Formula & Space group & Method & g(E$_F$) [per eV per atom] \\
\hline
Mg$_4$IrPdIn$_2$ & #187 & DFT-r2SCAN & 0.48 \\
Y$_3$MgN & #221 & DFT-r2SCAN & 0.78 \\
ZrNb$_2$Co$_9$ & #166 & DFT-r2SCAN & 1.13 \\
Sc$_3$FeGa$_5$ & #38 & DFT-r2SCAN & 0.42 \\
V$_2$Cu & #11 & DFT-r2SCAN & 0.64 \\
LaIrSb & #189 & DFT-r2SCAN & 0.69 \\
Hf2Ru5GaSi2 & P4/mbm & DFT-r2SCAN & 0.30 \\
MgPd$_3$ & #59 & DFT-r2SCAN & 0.60 \\
TiNi$_6$Ga & #123 & DFT-r2SCAN & 0.59 \\
Hf4Bi3S & Pmmn & r²SCAN+rVV10 & 0.39 \\
BaIn4Sn2 & P42/mnm & DFT-r2SCAN & 0.36 \\
Ni$_9$S$_8$ & #225 & DFT-r2SCAN & 0.74 \\